Crystal & Space group & System & Functional & Remark & Result \\
\hline
monoclinic HfO2 & No. 14 & W_i center, charge -1, spin 1/2, about C1 symmetry, nucleus: O with 3 Hf at 2.13 to 2.21 Å and 1 W at 2.14 Å, 2.14 Å from the atom with the most spin & DD-PBE0 on HSE06 geometries & - & isotropic ¹⁷O hyperfine coupling a 0.03 MHz; axial ¹⁷O hyperfine coupling b (A∥ = a + 2b) -3.84 MHz; net spin on the atom (in its Voronoi cell) 0.033 electrons \\
α-quartz SiO2 & - & As_Si–Al_Si center, charge -1, spin 1/2, about C1 symmetry, nucleus: O with 1 As at 1.69 Å and 1 Al at 1.75 Å, 1.69 Å from the atom with the most spin & DD-PBE0 on HSE06 geometries & this charge is never the stable one & isotropic ¹⁷O hyperfine coupling a -15.9 MHz; axial ¹⁷O hyperfine coupling b (A∥ = a + 2b) -11.4 MHz; quadrupole coupling eQVzz/h of ¹⁷O -8.11 MHz; net spin on the atom (in its Voronoi cell) 0.056 electrons \\